Calculated properties

Al2BeSiN4 (No. 121), Sn atom occupying an Al lattice site (SnAl), 1 of 16 replaced by MACE-MPA-0 (machine-learned potential) => ΔE_sub 4.9 eV
Ag5Se2S(100) slab (No. 44), slab thickness = 8.8 Å by HSE (remark: doubtful: it includes the strain energy of another functional's geometry) => surface energy 0.2 J/m^2
ZnCd2SeTe2(100) slab (No. 119), slab thickness = 11.0 Å by HSE => calculated direct band gap 2.022 eV
SbP3S6 (No. 26) by r²SCAN+D3(BJ) => electron band mass 0.44 m_e
AgCu2BiF8 (I-4), neutral Ag-on-Cu antisite (site 2 of 2), 24-atom cell, from the pure elements by r²SCAN+D3(BJ) (remark: doubtful) => formation energy E_f 1.5 eV
RuIrO4 (I41md), neutral H interstitial, 24-atom cell by HSE => density of states N(E) averaged over approximately EF ± 0.4 eV 0.299 states/eV per atom
Sc2ZrN3, (001) film, about 10 Å thick ({110} on the underlying cubic axes), with In for the outermost Sc by TM => calculated band-gap energy 0.0 eV
Cd4SSe3 (C2/m), (010) surface, 7.9 Å film by DFT-LDA => E_vac − E_VBM 5.3 eV
Zn2IrSr (No. 160) by r²SCAN (remark: doubtful) => density of states N(E) averaged over approximately EF ± 0.4 eV 0.432 states/eV per atom
Nb2IrSi2 (P4/mbm), (100) surface, 6.1 Å film by r²SCAN+SOC => surface energy 2.4 J/m^2
Zn2CaSrSi2 (No. 164), neutral Zn antisite on the Si site (ZnSi), supercell size: 24 atoms, reference: pure elements by r²SCAN => formation energy E_f 1.2 eV
GaNiPdTi(110) slab (No. 216), slab thickness = 8.5 Å by r²SCAN => electron work function 4.3 eV
NbTiHf2N4 (No. 119) by GGA-PBEsol => lowest optical phonon frequency at Γ (imaginary shown as negative) 142.3 cm^-1
Ga2SeS (R3m), Cl substituting for Se, 1 in 7 by r²SCAN+D3(BJ) => unit-cell edge length a 3.655 Å, lattice constant c 23.57 Å, average nearest-neighbor distance at the 3-coordinate dopant site 2.516 Å, change in cell volume per atom -0.953 %
Ga4Ag2Sc3(001) slab (No. 12), slab thickness = 14.5 Å by HISS => electron work function 4.2 eV
Ti3Nb2C5(100) slab (No. 12), slab thickness = 8.9 Å by DFT-LDA => density of states N(E) averaged over approximately EF ± 0.2 eV 0.363 states/eV per atom